First-principles data

With DFT-PBEsol, we obtain for CoAuSn6 in R-3 an electronic DOS in a window of about ±0.2 eV centered on the Fermi energy of 0.538 states/eV per atom.
With DFT-HSE06, we obtain for a (100) film of RuAl8 (parent-cubic {110} orientation, thickness of about 13 Å, with replacement of the outermost aluminum by titanium) an electronic DOS in a window of about ±0.2 eV centered on the Fermi energy of 0.432 states/eV per atom, a spin polarization around the Fermi energy of -3.66 % and a maximum spin magnetic moment on a single atom of 1.142 μB.
With MVS, we obtain for the (100) facet of LaPt2B2C in I4/mmm (slab thickness = 5.8 Å) an electronic DOS in a window of about ±0.2 eV centered on the Fermi energy of 0.492 states/eV per atom.
Calculations on a (11-20) film of LiZrSe2 (≈11 Å thick, Se → S substitution at the outermost Se sites) with DFT-r2SCAN yield an electronic DOS in a window of about ±0.2 eV centered on the Fermi energy of 0.336 states/eV per atom.
Calculations on the (100) surface of SrRuIrGa2 in I-4m2 (12.7 Å film) with DFT-HSE06 yield an electronic DOS in a window of about ±0.2 eV centered on the Fermi energy of 0.422 states/eV per atom.
With DFT-r2SCAN, we obtain for the (110) facet of Sc2PtPd in Fm-3m (slab thickness = 13.8 Å) an electronic DOS in a window of about ±0.2 eV centered on the Fermi energy of 0.640 states/eV per atom.
With mBEEF, we obtain for the (001) surface of VB3 in C2/m (5.5 Å film) an electronic DOS in a window of about ±0.2 eV centered on the Fermi energy of 0.176 states/eV per atom.
Calculations on AuAg5 in P4/mmm with DFT-PBEsol yield an electronic DOS in a window of about ±0.2 eV centered on the Fermi energy of 0.249 states/eV per atom.
Calculations on the (10-10) facet of YAu4Zn3 in R-3m (slab thickness = 6.4 Å) with DFT-r2SCAN yield an electronic DOS in a window of about ±0.2 eV centered on the Fermi energy of 0.380 states/eV per atom.
Calculations on the (100) facet of FePdNi4 in C2/m (slab thickness = 11.3 Å) with DFT-r2SCAN yield an electronic DOS in a window of about ±0.2 eV centered on the Fermi energy of 0.747 states/eV per atom, a spin polarization around the Fermi energy of -63.71 % and a maximum spin magnetic moment on a single atom of 3.225 μB.
Calculations on the (11-20) facet of FeCo7 in P-6m2 (slab thickness = 6.1 Å) with DFT-PBEsol yield an electronic DOS in a window of about ±0.2 eV centered on the Fermi energy of 0.983 states/eV per atom, a spin polarization around the Fermi energy of -64.58 % and a maximum spin magnetic moment on a single atom of 2.905 μB.
With HSE12s, we obtain for the (010) facet of Y3C in Immm (slab thickness = 9.9 Å) an electronic DOS in a window of about ±0.2 eV centered on the Fermi energy of 0.742 states/eV per atom.